| Crystal | Space group | System | Functional | Remark | Result | experiment |
|---|---|---|---|---|---|---|
| ordered Mg0.4Zn0.2Cd0.4O | Cm | - | DFT (LDA) | doubtful | hole conductivity effective mass (directional harmonic mean) 0.531 m0 | - |
| ordered KSn0.75Si2.25P3 | Pm | - | DFT-PBE | - | hole conductivity effective mass (directional harmonic mean) 3.354 m0; ΔH_mix relative to KSn3P3 (Pnma) and KSi3P3 (Pnma) 28.46 meV/atom | - |
| Li4Bi2NbSbO12 | Imm2 | - | DFT (LDA) | doubtful | hole conductivity effective mass (directional harmonic mean) 3.451 m0 | - |
| HfTi2Si3C6 | Cm | - | DFT-PBE | doubtful | hole conductivity effective mass (directional harmonic mean) 1.208 m0 | - |
| ordered Al0.5Ga0.5Te0.5Se0.25S0.25 | P3m1 | - | r2SCAN+rVV10 | - | hole conductivity effective mass (directional harmonic mean) 0.332 m0 | - |
| TaSbNbAsO10 | Amm2 | - | DFT (r2SCAN) | doubtful | hole conductivity effective mass (directional harmonic mean) 3.437 m0 | - |
| BaCaHfZrO6 | I-4 | - | DFT (r2SCAN) | doubtful | hole conductivity effective mass (directional harmonic mean) 1.370 m0 | - |
| KNaBaSnO4 | P-1 | - | PBE+D3(BJ) | doubtful | hole conductivity effective mass (directional harmonic mean) 1.503 m0 | - |
| InGaAlAs3 | P3m1 | - | DFT-PBE | doubtful: the gap is so narrow that the bands may be inverted | hole conductivity effective mass (directional harmonic mean) 0.070 m0 | - |
| O8 Si1 Sn2 Ti1 | P3m1 | - | DFT (r2SCAN) | - | hole conductivity effective mass (directional harmonic mean) 3.055 m0 | - |
| ordered CdTe0.25S0.75 | P-43m | - | RPBE+D3 | - | hole conductivity effective mass (directional harmonic mean) 0.260 m0; ΔH_mix relative to CdTe (F-43m) and CdS (F-43m) 28.30 meV/atom | - |
| ordered AgAl0.25Ga0.75SeTe | C2 | - | DFT-PBEsol | - | hole conductivity effective mass (directional harmonic mean) 0.133 m0; ΔH_mix relative to AgAlSeTe (I212121) and AgGaSeTe (I212121) 0.540 meV/atom | - |
| Ga3Al3As3SbP2 | P31m | - | DFT (r2SCAN) | - | hole conductivity effective mass (directional harmonic mean) 0.268 m0; frequency of the highest optical mode at Γ in the computed cell 406.5 1/cm; ΔH_mix relative to GaAlAsSb (P3m1) and GaAlAsP (P3m1) -4.444 meV/atom | - |
| ordered Ba0.5Ca0.5MoO4 | I-4 | - | DFT (LDA) | doubtful | hole conductivity effective mass (directional harmonic mean) 2.435 m0 | - |
| ordered Cd0.5Zn0.5Se0.25S0.75 | Fmm2 | - | DFT-PBE | - | hole conductivity effective mass (directional harmonic mean) 0.301 m0; ΔH_mix relative to CdZnS2 (P-4m2) and CdZnSe2 (P-4m2) 4.388 meV/atom | - |
| alpha-diarsenic tritelluride | C2/m | - | r2SCAN+D3(BJ) | - | hole conductivity effective mass (directional harmonic mean) 0.149 m0 | hole mass = 0.5 m_e |
| ordered Sc0.4In0.4Al0.2N | Imm2 | - | optB88-vdW | doubtful | hole conductivity effective mass (directional harmonic mean) 0.805 m0 | - |
| Ag1 Cu1 P8 Sn4 Tl2 | C2 | - | LAK | - | hole conductivity effective mass (directional harmonic mean) 0.109 m0 | - |
| Br1 N1 Sn2 | Pmn21 | - | revPBE+D3(BJ) | - | hole conductivity effective mass (directional harmonic mean) 0.829 m0 | - |
| O2 Te1 Zn3 | Cmc21 | - | PW91 | - | hole conductivity effective mass (directional harmonic mean) 0.808 m0 | - |
| BiSbTe3 | Cm | - | r2SCAN+D4 | doubtful: the gap is so narrow that the bands may be inverted | hole conductivity effective mass (directional harmonic mean) 0.037 m0 | BiSbTe3 (R-3m): hole mass = 0.14 m_e (single crystal, cyclotron mass, p-type metallic sample, Shubnikov-de Haas oscillations) |
| WSSe | P-3m1 | sheet, 1 layer | LDA (VWN) | - | hole conductivity effective mass (directional harmonic mean) 0.474 m0 | - |
| ordered WSe1.5S0.5 | Cm | - | r2SCAN+D3(BJ) | - | hole conductivity effective mass (directional harmonic mean) 0.788 m0 | - |
| InGaSe2 | P3m1 | sheet, 2 layers | DFT (LDA) | - | hole conductivity effective mass (directional harmonic mean) 1.889 m0 | - |